{"compound": "Mg-La-Co compound MgLa4Co", "space_group": "#216", "method": "LAK", "DOS near E_F (about ±0.4 eV) [states/eV per atom]": 0.967}
{"compound": "Sr2MgIr4Sb3 (strontium magnesium iridium antimonide)", "space_group": "#21", "system": "point defect Pd_Ir (site 1 of 3), 1 in 12", "method": "r2SCAN meta-GGA", "DOS near E_F (about ±0.4 eV) [states/eV per atom]": 0.513}
{"compound": "CuAgB2C8N8", "space_group": "#216", "method": "evGW0@PBEsol", "onset energy of strong light absorption (abs. coeff. 10/μm) [eV]": 5.905, "R(589 nm) [%]": 5.584, "RI at 589 nm": 1.619, "extinction coefficient k at 589 nm": 0.000, "RI at 193 nm": 2.069, "extinction coefficient k at 193 nm": 0.472}
{"compound": "Mg-Ni-In compound MgNi2In", "space_group": "#194", "system": "(10-10)-oriented surface, 11.1 Å film", "method": "HSE06 hybrid DFT", "remark": "doubtful: it includes the strain energy of another functional's geometry", "specific surface energy [J/m²]": 1.7}
{"compound": "LaTi3O7", "space_group": "P21/m", "system": "N substituting for O (site 5 of 7), 1 in 28", "method": "r2SCAN meta-GGA", "remark": "doubtful: a missing or small moment may come from starting with too little spin, or none", "energy of substitution [eV]": 2.7}
{"compound": "Mg-Sc-Pd-Au compound Mg3Sc3Pd2Au", "space_group": "#189", "method": "r2SCAN meta-GGA", "volume per atom [Å³ per atom]": 20}
{"compound": "HfV2Ga4", "space_group": "I4/mmm", "system": "(101) surface, 12.0 Å film", "method": "r2SCAN meta-GGA", "specific surface energy [J/m²]": 1.6}
{"compound": "Ag-Cu-Ni-Sn compound AgCuNiSn", "space_group": "#40", "system": "(010)-oriented surface, 4.5 Å film", "method": "vdW-DF-cx", "vacuum work function [eV]": 4.6}
{"compound": "Sr2Pt2Al3GaSi2", "space_group": "C2", "method": "PET-OMat-S (machine-learned potential)", "polycrystalline transverse sound velocity [km/s]": 2.586, "Θ_D (elastic) [K]": 316.2}
{"compound": "Ra2SrPo3", "space_group": "#164", "method": "r2SCAN meta-GGA", "second-order elastic constant C13 [GPa]": 20.23, "second-order elastic constant C33 [GPa]": 42.33, "second-order elastic constant C44 [GPa]": 22.40, "Hill-averaged Poisson ratio": 0.257, "longitudinal sound velocity v_l (polycrystalline) [km/s]": 2.657, "polycrystalline transverse sound velocity [km/s]": 1.520}
{"compound": "SbGaS2Te", "space_group": "Cc", "system": "(010) surface, 18.6 Å film", "method": "HISS", "EA [eV]": 4.2}
{"compound": "Ga2O3", "space_group": "Pbcn", "method": "HSE06 hybrid DFT", "enthalpy of formation [eV/atom]": -1.9, "measured": "Ga2O3 (β, monoclinic, C2/m): formation enthalpy -1089.1 kJ/mol"}